{"compound": "Cs₂VF₆", "space_group": "No. 186", "method": "r²SCAN+rVV10", "energy of formation [eV/atom]": -3.29}
{"compound": "Ni₂MnSe₃", "space_group": "No. 194", "method": "r²SCAN+rVV10", "energy of formation [eV/atom]": -0.55}
{"compound": "RbBaCuC₄", "space_group": "No. 107", "method": "HSE06", "energy of formation [eV/atom]": 0.23}
{"compound": "La₃SiCl₃", "space_group": "No. 221", "system": "nonmagnetic calculation", "method": "r2SCAN", "energy of formation [eV/atom]": -1.93}
{"compound": "MnVBr6", "space_group": "R-3", "method": "r²SCAN+U+rVV10", "energy of formation [eV/atom]": -0.89}
{"compound": "CaAg₄SnTe₄", "space_group": "No. 10", "method": "HSEsol", "energy of formation [eV/atom]": -0.51}
{"compound": "Mg₂RuH₆", "space_group": "No. 225", "method": "PBE", "energy of formation [eV/atom]": -0.33}
{"compound": "RuBe3", "space_group": "P63/mmc", "method": "PBE", "energy of formation [eV/atom]": -0.31}